| Formula | Space group | System | Method | Average distance from each atom to its closest neighbor [angstrom] | Film thickness t from the outermost nuclear positions [angstrom] | Separation of the closest pair of atoms [angstrom] |
|---|---|---|---|---|---|---|
| IrSi | P21/c | (100) face, 16.8 Å thick film | DFT-r2SCAN | 2.402 | 14.99 | 2.396 |